## MgPd4In3 (I4/mmm), substitutional Al on the Mg site, on 1 of 4 sublattice sites
MACE-MPA-0 (machine-learned potential) results
substitutional energy: 0.11 eV

## SrPd2InSn(100) (P4/nmm), 9.3 Å thin film
HSE06 results
average DOS within approximately ±0.2 eV of the Fermi level: 0.481 states/eV per atom

## TiPdCuIn (F-43m), neutral Ti-on-Cu antisite defect, periodic cell with 32 atoms
r²SCAN results
mean outward relaxation of the nearest neighbours around the defect: 0.050 Å
greatest distance moved by any host atom: 0.064 Å

## Cs2OsCl4Br2 (I4/mmm), neutral vacancy on the Os sublattice, periodic cell with 36 atoms
HSE06 results
remark: doubtful: the run may have ended in a false, metastable or unconverged electronic or spin state
M_tot per cell: 7.868 μB
largest atomic spin magnetic moment: 2.191 μB

## GeSi3C3Sn (P3m1), neutral C vacancy (site 2 of 6), 48-atom cell
GGA-PBEsol results
average DOS within approximately ±0.4 eV of the Fermi level: 0.185 states/eV per atom

## La3Ag2NiSn3 (P-62m)
PBEsol+DMFT results
largest screened d-shell local moment in the paramagnetic phase: 0.070 μB
maximum equal-time d-shell moment: 1.001 μB
quasiparticle mass renormalisation: 1.059

## Sc3GeTe2 (C2/c), (010) surface, 18.1 Å film
SOGGA results
average DOS within approximately ±0.2 eV of the Fermi level: 0.477 states/eV per atom

## In2Al3As4Sb (Imm2)
HSE06 results
theoretical electronic band gap: 1.48 eV

## Nb3ReSe8 (Cm)
TASK results
average DOS within approximately ±0.4 eV of the Fermi level: 0.386 states/eV per atom

## Y2Pt3ZnGa4 (C222), Ni substituting for Pt (4-fold site), 1 in 9
r²SCAN+rVV10 results
average DOS within approximately ±0.4 eV of the Fermi level: 0.463 states/eV per atom

## SrBe2N2 (I4/mcm), (101) surface, 8.9 Å film
r²SCAN+rVV10 results
CBM depth below vacuum: 1.84 eV

## HfZrC(11-20) (P3m1), 4.9 Å thin film
r²SCAN results
workfunction: 3.20 eV

## Pb4SSeTe2 (R-3m), substitutional P on the Se site, on 1 of 4 sublattice sites
GGA-PBEsol results
substitutional energy: 1.65 eV

## Ta6Mo2W3Co (Immm)
PET-OMat-S (machine-learned potential) results
formation energy per atom: -0.12 eV per atom

## Mg2CdZnSe4 (I-42m), substitutional I on the Se site, on 1 of 16 sublattice sites
r²SCAN results
a: 6.022 Å
unit-cell parameter c: 11.81 Å
average bond length at the dopant site (4 nearest neighbors): 2.947 Å
volumetric strain based on volume per atom: 3.157 %

## LaNi6Si4 (P-6m2), substitutional Bi on the Si site (9-fold site), on 1 of 12 sublattice sites
r²SCAN results
a: 6.676 Å
unit-cell parameter c: 3.840 Å
average bond length at the dopant site (9 nearest neighbors): 2.597 Å
volumetric strain based on volume per atom: 3.746 %

## ScTi4In5 (P4/mmm)
MACE-MPA-0 (machine-learned potential) results
volume: 19.7 Å^3/atom

## Rb3LaCl6 (C2/m), (010) surface, 16.0 Å film
PET-OMAD-S (machine-learned potential) results
surface energy σ: 0.10 J/m^2

## Hf5NbRh4 (P4/mmm), (110) surface, 4.7 Å film
r²SCAN results
mean nearest-neighbor separation: 2.637 Å
separation of the film's two opposite outermost atomic planes: 2.454 Å
minimum interatomic distance: 2.622 Å

## MnRh5In4 (P4/mmm)
MACE-MPA-0 (machine-learned potential) results
softest optical mode frequency at q = 0 (negative if unstable): 54.54 cm-1

## MoPt2SiGe2(010) (Pmc2_1), 9.3 Å thin film
HSE06 results
average DOS within approximately ±0.2 eV of the Fermi level: 0.344 states/eV per atom

## titanium orthosilicate (TiSiO4) (F-43m), substitutional Al on the Ti site, on 1 of 4 sublattice sites
GGA-PBEsol results
M_tot per cell: 0.999 μB
largest atomic spin magnetic moment: 0.109 μB

## TaCoSi (Pnma)
r²SCAN+SOC results
average DOS within approximately ±0.4 eV of the Fermi level: 0.395 states/eV per atom

## Zn2SiO5 (Cm), substitutional Al on the Zn site, on 1 of 8 sublattice sites
r²SCAN results
theoretical largest energy gap near the Fermi level: 1.816 eV
theoretical ε(lowest unoccupied) − ε(highest occupied): 1.816 eV